Q: What does HSE06 give for a near-interface V_Si decorated with H at the Si2N2O–Si(001) interface (3.5 Å into the Si from interface 1) (remark: one site in one model; a broken-symmetry spin state; this method missed its lab check)?
A: The isotropic Si-29 hyperfine coupling constant of the atom with the largest spin density, charge state 0 is -236.7 MHz.